Computed values

[r2SCAN+D4] HfNCl in R-3m: cell volume per atom = 17.2 Å³ per atom